Experimentally, Mn3CuN (tetragonal, P4/mmm) has an ordered moment of 1.12 μB (for Mn, Mn III site, approximate). manganese copper nitride (Mn3CuN) [R-3m] was studied in DFT (r2SCAN) (remark: not the ground state), where its DOS within ~0.4 eV of EF equals 0.450 states/eV per atom, its spin polarisation near the Fermi level equals 5.79 % and its largest local magnetic moment (spin contribution) equals 3.246 Bohr magnetons.
In substituting for Sn in SnSiGe2 [P3m1] (25% In) was studied in LAK, where its DOS within ~0.4 eV of EF equals 0.126 states/eV per atom.
Within BLYP, a gallium substitutional on nickel (Ga_Ni) (next to 6 Cu and 6 Ni) in intermetallic CoNi2Cu3 [P3m1] (25% Ga) (remark: doubtful) is found to have a DOS within ~0.4 eV of EF of 0.766 states/eV per atom, a spin polarisation near the Fermi level of -6.20 %, a net spin magnetic moment per cell of 0.253 Bohr magnetons and a largest local magnetic moment (spin contribution) of 1.690 Bohr magnetons.
ruthenium iridium nickel silicide (RuIr2NiSi8) [Cmmm] was studied in vdW-DF-cx, where its DOS within ~0.4 eV of EF equals 0.363 states/eV per atom.
A neutral nickel monovacancy (V_Ni) in nickel monoboride (NiB) [Cmcm] (24-atom cell) was studied in rev-vdW-DF2, where its DOS within ~0.4 eV of EF equals 0.318 states/eV per atom.
Within DFT (LDA), a neutral potassium monovacancy (V_K) in Laves phase KBi2 (24-atom cell) (remark: doubtful: the k-mesh, or the interpolation on it, may be too coarse) is found to have a DOS within ~0.4 eV of EF of 0.289 states/eV per atom.
intermetallic AuAg3In [Cm] was studied in LAK, where its DOS within ~0.4 eV of EF equals 0.269 states/eV per atom.
A neutral N interstitial in Ta5NbN6 [Cm] (24-atom cell) was studied in DFT (LDA), where its DOS within ~0.4 eV of EF equals 0.101 states/eV per atom.